* MnInF₃ (space group P2₁3, No. 198): r2SCANh theoretical E_gap 3.6 eV
* SrTi₃Au₅ (space group P2₁/m, No. 11): DFT-r2SCAN theoretical E_gap 0.0 eV
* GaTiSbO₆ (space group Imm2, No. 44): r2SCAN+rVV10 theoretical E_gap 2.1 eV
* MgSc₂ZrO₆ (space group Ibca, No. 73): DFT-r2SCAN theoretical E_gap 4.7 eV
* Sc₆Ge (space group C2/c, No. 15): DFT-r2SCAN theoretical E_gap 0.0 eV
* KTiCd5 (space group Pmma), no spin: DFT-r2SCAN theoretical E_gap 0.0 eV
* bismuth(III) oxide (space group P3̄m1, No. 164): DFT-HSE06 theoretical E_gap 2.0 eV; vs expt.: Bi2O3 (α): band gap = 2.85 eV (indirect)
* Tl₆Ba₆Hf₄IrTa₇O₃₆ (space group P3m1, No. 156): DFT-HSE06 theoretical E_gap 2.7 eV
* K2Hg2O2(O2) (space group Cmmm): DD-r2SCANH with spin-orbit coupling theoretical E_gap 2.2 eV
* Bi2CoSnO6 (space group P21/c): HSE06+D3 theoretical E_gap 3.5 eV
* tricopper silicide (space group Pmmn, No. 59): DFT-r2SCAN theoretical E_gap 0.0 eV
* Ti₂Mn₃Al (space group P6₃/mmc, No. 194), spin polarization neglected: DFT-r2SCAN theoretical E_gap 0.0 eV
* scandium selenite (space group P6₃/m, No. 176): r2SCAN+rVV10 theoretical E_gap 4.5 eV
* RuSi₂O₆ (space group P2₁, No. 4): DFT-r2SCAN theoretical E_gap 0.1 eV
* NaMnRuF6 (space group P42nm): r2SCANh theoretical E_gap 2.2 eV
* RhSbTe (space group P2₁3, No. 198): DFT-r2SCAN theoretical E_gap 0.5 eV